Calculated properties

Task: estimate the PBEsol on HSE06 geometries result for a substitutional selenium impurity in diamond cubic Si (space group Fd-3m, no. 227) (charge +1, spin 1/2, about Td symmetry, nucleus: Si with 3 Si at 2.34 Å and 1 Se at 2.53 Å, with the most spin, mean of 4 alike).
Answer: ∫(ρ↑ − ρ↓) dV over the atom's Voronoi cell 0.095 electrons